Computed values

At the linear response in PBEsol level, Zr2TcAg intermetallic (#225) shows an electron-phonon coupling λ of 0.49.
According to r²SCAN, for one domain at 0 K, Ca2H3O6Sb (#31) has a size of the longitudinal piezoelectric coefficient d along c of 7.7 pC/N.
At the DFT-r2SCAN level, the rubidium mercury fluoride RbHgF3 (#194) shows a density of 5.43 g/cm³ and a cohesive energy of 2.91 eV/atom.
At the DFT-r2SCAN level, Ag3VO4 (I-42m) shows a density of 6.00 g/cm³, an energy above competing phases of 37 meV/atom and a cohesive energy of 4.31 eV/atom.